First-principles data

| crystal | case | theory | remark | result |
|---|---|---|---|---|
| amorphous In-Ga-Zn-O (In:Ga:Zn = 2:1:2) | Zn atom (neighbours O at 1.85, 1.86 and 1.99 Å; nearest metal Zn at 2.86 Å; 1.99 Å from the defect) at an O vacancy (charge +2; the missing O was bonded to 3 In and 1 Zn; nearest metals Zn at 2.0 Å, In at 2.2 Å, In at 2.6 Å, Zn at 2.8 Å and In at 3.2 Å) | r2SCAN ΔSCF | not checked against measurements; a learned potential made the glass; without the cell's charged background, about 0.2 eV higher per unit of positive charge | ΔEB(Zn 2p) with respect to the pristine-film Zn average 0.69 eV |
| a-In-Zn-O (cation ratio In:Zn = 1:5) | Zn atom (neighbours O at 1.98, 2.02, 2.04 and 2.25 Å; H at 1.85 Å; nearest metal In at 3.09 Å; 1.85 Å from the defect) at an O vacancy holding one H (charge -1; as H on metal; the missing O was bonded to 2 In and 1 Zn; nearest metals In at 1.7 Å, Zn at 1.8 Å, In at 2.6 Å, Zn at 2.8 Å and In at 3.0 Å) | r2SCAN ΔSCF | not checked against measurements; a learned potential made the glass; it may ionize in a larger cell; metals trap two of the electrons, and in HSE06 such forms are almost never as stable as charge +1; without the cell's charged background, about 0.2 eV higher per unit of positive charge | ΔEB(Zn 2p) with respect to the pristine-film Zn average -0.29 eV |
| amorphous Ga-Zn oxide (Ga:Zn = 1:5) | Zn atom (neighbours O at 1.92, 1.94, 1.96 and 2.05 Å; nearest metal Ga at 2.73 Å), defect-free, quenched sample 6 | HSE06 ΔSCF on r2SCAN geometries | not checked against measurements; a learned potential made the glass | ΔEB(Zn 2p) with respect to the pristine-film Zn average 0.15 eV |
| a-In-Zn-O (cation ratio In:Zn = 1:3) | Zn atom (neighbours O at 1.97, 1.98 and 2.00 Å; H at 1.61 Å; nearest metal Zn at 2.82 Å; 1.61 Å from the defect) at an O vacancy holding one H (charge +1; as H on metal; the missing O was bonded to 1 In and 3 Zn; nearest metals Zn at 1.7 Å, Zn at 2.2 Å, In at 2.2 Å, Zn at 2.5 Å and Zn at 3.2 Å) | HSE06 ΔSCF on r2SCAN geometries | not checked against measurements; a learned potential made the glass; without the cell's charged background, about 0.2 eV higher per unit of positive charge | ΔEB(Zn 2p) with respect to the pristine-film Zn average 0.61 eV |
| a-In-Zn-O (cation ratio In:Zn = 1:2) | Zn atom (neighbours O at 1.88, 1.91, 2.02 and 2.41 Å; nearest metal Zn at 2.77 Å; 2.28 Å from the defect) at an O vacancy (charge +2; the missing O was bonded to 2 In and 2 Zn; nearest metals Zn at 2.3 Å, Zn at 2.3 Å, In at 2.7 Å, In at 3.0 Å and Zn at 3.0 Å) | LAK ΔSCF on r2SCAN geometries | not checked against measurements; a learned potential made the glass; without the cell's charged background, about 0.2 eV higher per unit of positive charge | ΔEB(Zn 2p) with respect to the pristine-film Zn average 0.59 eV |
| amorphous In-Ga-Zn-O (In:Ga:Zn = 1:3:6) | Zn atom (with a share of the trapped electrons; neighbours O at 1.95, 2.06 and 2.10 Å; nearest metal Zn at 2.42 Å; 2.85 Å from the defect) at interstitial H (charge -1; as a hydroxyl; nearest metals Zn at 2.6 Å, Zn at 2.7 Å, Zn at 2.9 Å, Ga at 3.0 Å and In at 3.2 Å) | r2SCAN ΔSCF | not checked against measurements; a learned potential made the glass; it may ionize in a larger cell; metals trap two of the electrons, and in HSE06 such forms are almost never as stable as charge +1; without the cell's charged background, about 0.2 eV higher per unit of positive charge | ΔEB(Zn 2p) with respect to the pristine-film Zn average -0.15 eV |
| amorphous In-Ga-Zn-O (In:Ga:Zn = 1:1:4) | Zn atom (with a share of the trapped electrons; neighbours O at 1.95, 2.03 and 2.05 Å; nearest metal Ga at 2.41 Å; 2.92 Å from the defect) at an O vacancy holding one H (charge -1; as H on metal; the missing O was bonded to 2 Ga and 2 Zn; nearest metals Zn at 1.3 Å, Ga at 1.9 Å, Ga at 2.4 Å, Zn at 2.5 Å and Zn at 2.9 Å) | LAK ΔSCF on r2SCAN geometries | not checked against measurements; a learned potential made the glass; metals trap two of the electrons, and in HSE06 such forms are almost never as stable as charge +1; without the cell's charged background, about 0.2 eV higher per unit of positive charge | ΔEB(Zn 2p) with respect to the pristine-film Zn average -0.12 eV |
| amorphous In-Ga-Zn-O (In:Ga:Zn = 2:3:1) | Zn atom (neighbours O at 1.85, 1.89, 2.07 and 2.13 Å; nearest metal Zn at 2.75 Å), defect-free, quenched sample 8 | HSE06 ΔSCF on r2SCAN geometries | not checked against measurements; a learned potential made the glass | ΔEB(Zn 2p) with respect to the pristine-film Zn average 0.24 eV |
| a-Ga-Zn-O (cation ratio Ga:Zn = 1:2) | Zn atom (neighbours O at 1.92, 1.94 and 2.27 Å; H at 1.58 Å; nearest metal Zn at 2.73 Å; 1.58 Å from the defect) at interstitial H (charge -1; as H on metal; nearest metals Zn at 1.6 Å, Zn at 2.0 Å, Zn at 2.7 Å, Zn at 2.9 Å and Zn at 3.0 Å) | HSE06 ΔSCF on r2SCAN geometries | not checked against measurements; a learned potential made the glass; usually not the lowest form at this charge; includes a lasting rearrangement of the glass; without the cell's charged background, about 0.2 eV higher per unit of positive charge | ΔEB(Zn 2p) with respect to the pristine-film Zn average 0.41 eV |
| amorphous InGaZnO4 generated with a cooling rate of 270 K/ps | nearest metal to an H on metal at an O vacancy holding one H (charge -1; with two electrons trapped on metals) | HSE06 ΔSCF on r2SCAN geometries | not checked against measurements; a learned potential made the glass; without the cell's charged background, about 0.2 eV higher per unit of positive charge; most sites may ionize in a larger cell; most sites include a lasting rearrangement of the glass; most sites are probably less stable than at charge +1 | average Zn 2p binding energy shift for 9 sites occupied by Zn, with respect to the Zn average in the defect-free film 0.22 eV; Zn 2p binding energy minus its mean value in the defect-free film (minimum over 9 Zn sites) -0.03 eV; Eb(Zn 2p, highest of 9 Zn sites) − Eb(Zn 2p, defect-free film mean) 0.68 eV |
| sphalerite (ZnS) | vacancy on the S sublattice, charge 0, atom: Zn with 3 S at 2.26 Å, 2.7 Å from the defect | HSE06 ΔSCF on r2SCAN geometries | such values missed their lab check, which had only other elements | Zn 2p core-level shift relative to the perfect crystal 0.63 eV |
| a-Ga-Zn-O (cation ratio Ga:Zn = 1:1) | Zn atom (neighbours O at 1.91, 1.94, 1.98 and 2.14 Å; nearest metal Ga at 2.76 Å; 2.2 Å from the defect) at interstitial H (charge +1; as a hydroxyl; nearest metals Zn at 2.2 Å, Zn at 2.5 Å, Ga at 2.7 Å, Zn at 2.7 Å and Ga at 2.8 Å) | HSE06 ΔSCF on r2SCAN geometries | not checked against measurements; a learned potential made the glass; includes a lasting rearrangement of the glass; without the cell's charged background, about 0.2 eV higher per unit of positive charge | ΔEB(Zn 2p) with respect to the pristine-film Zn average 0.25 eV |